Calculated properties

tetragonal manganese nickel nitride (space group P-4m2, #115), -2.4% equibiaxial strain in (001); GGA-PBEsol; magnetic moment per atom: 0.00 Bohr magnetons per atom
monoclinic CoAu2Cu (space group C2/m, #12), sheared by +6.75% between the [100] and [010] axes; GGA-PBE; magnetic moment per atom: 0.43 Bohr magnetons per atom
tetragonal Fe6GaSi (space group P4/mmm, #123), under 10 GPa; GGA-PBE; magnetic moment per atom: 1.64 Bohr magnetons per atom
rhombohedral RuFe (space group R-3m, #166); GGA-PBEsol (remark: not the ground state); magnetic moment per atom: 0.98 Bohr magnetons per atom
monoclinic VPtTe4 (space group P2/m, #10); GGA-PBE; magnetic moment per atom: 0.27 Bohr magnetons per atom
VSnS3Se (space group P3m1); LDA; magnetic moment per atom: 0.17 Bohr magnetons per atom
CoAgNi (space group P3m1), -1.5% uniaxial strain along [0001]; vdW-DF (remark: doubtful); magnetic moment per atom: 0.00 Bohr magnetons per atom
tetragonal NaLaRu2O6 (space group P4/mmm, #123); GGA-PBE; magnetic moment per atom: 0.12 Bohr magnetons per atom
orthorhombic AgLiMn2O4 (space group Pmm2, #25), using the NaLiMn2O4 cell parameters; GGA-PBEsol; magnetic moment per atom: 1.00 Bohr magnetons per atom
tetragonal La2FeAlO6 (space group P4/mmm, #123); GGA-PBE (remark: doubtful); magnetic moment per atom: 0.25 Bohr magnetons per atom
Heusler TiCo2Sn (space group Fm-3m, #225); GGA-PBEsol; magnetic moment per atom: 0.50 Bohr magnetons per atom; vs expt.: saturation moment per atom 0.472 μB (Heusler, L2_1)
Ba4FeNiO8 (space group Pc), +2.25% biaxial strain in the (001) plane; r2SCAN+rVV10; magnetic moment per atom: 0.43 Bohr magnetons per atom